Computed values

formula, symmetry, case, functional, "avg. 1NN radial relaxation around the defect (+ outward, − inward) [Å]", largest displacement of a host atom [Å]
GaAl₃As₂Sb₂, P-4m2, "neutral Sb_Ga center, supercell of 32 atoms", r²SCAN, 0.269, 0.272
ordered Ge₁.₅Si₁.₅C, Pmm2, "neutral V_Si center (site 1 of 3), supercell of 32 atoms", r²SCAN, -0.284, 0.389